Simulation summary

crystal  case  method  remark  result
amorphous InGaZnO$_{4}$ with a low mass density of 5.24 g cm⁻³  O atom (bonded to 2 Ga and 1 Zn; 3.34 Å from the defect) at an O vacancy (charge 0; the missing O was bonded to 1 In and 2 Zn; nearest metals In at 1.7 Å, Zn at 1.7 Å, Zn at 2.9 Å, Ga at 3.1 Å and Ga at 3.3 Å)  r2SCAN  such values missed their lab check; a learned potential made the glass  quadrupole coupling C_Q of ¹⁷O -4.15 MHz; field-gradient asymmetry η 0.58
amorphous In-Ga-Zn oxide (In:Ga:Zn = 5:1:3)  O atom (bonded to 4 In; 2.63 Å from the defect) at interstitial H (charge -1; as H on metal; nearest metals In at 1.9 Å, In at 1.9 Å, In at 2.5 Å, In at 2.8 Å and Zn at 3.3 Å)  r2SCAN  such values missed their lab check; a learned potential made the glass; usually not the lowest form at this charge  quadrupole coupling C_Q of ¹⁷O -2.17 MHz; field-gradient asymmetry η 0.69
In$_{2}$O$_{3}$ in the amorphous phase  O atom (bonded to 4 In; to 3 In without the defect; 2.66 Å from the defect) at an O vacancy holding one H (charge +1; as H on metal; the missing O was bonded to 3 In; nearest metals In at 1.6 Å, In at 2.2 Å, In at 2.4 Å, In at 3.1 Å and In at 3.8 Å)  r2SCAN  such values missed their lab check; a learned potential made the glass; includes a lasting rearrangement of the glass  quadrupole coupling C_Q of ¹⁷O 4.17 MHz; field-gradient asymmetry η 0.22
non-crystalline In-Ga oxide of metal composition In:Ga = 1:1  O atom (bonded to 2 In and 1 Ga; 2.82 Å from the defect) at an O vacancy (charge 0; the missing O was bonded to 3 Ga; nearest metals Ga at 1.5 Å, Ga at 1.7 Å, Ga at 2.5 Å, In at 3.0 Å and Ga at 3.3 Å)  HSE06 on r²SCAN geometries  such values missed their lab check; a learned potential made the glass; the sign means little, as η is near 1  quadrupole coupling C_Q of ¹⁷O -4.81 MHz